Q: What does r²SCAN shifted to the HSE06 gap give for TbYO2Te (space group P21/m)?
A: The long-wavelength index of refraction is 2.36, the clamped-ion dielectric permittivity ε(∞) is 5.58, the refractive index n (λ = 589 nm) is 2.49, the optical anisotropy Δn in the long-wavelength limit is 0.129, the birefringence at a wavelength of 589 nm is 0.173 and the constringence is 14.

Task: estimate the r²SCAN+U shifted to the HSE06 gap result for tetragonal Ce$_{2}$NBr$_{3}$ (space group #88).
Answer: long-wavelength index of refraction 2.00, clamped-ion dielectric permittivity ε(∞) 4.00, refractive index n (λ = 589 nm) 2.04, optical anisotropy Δn in the long-wavelength limit 0.034, birefringence at a wavelength of 589 nm 0.038 and constringence 32